DFT results

Within PBE+D3(BJ), In₂Ga₃AlP₆ [P3m1] (in the In₂Ga₃AlAs₆ lattice) is found to have a calculated minimum direct band gap of 0.281 eV.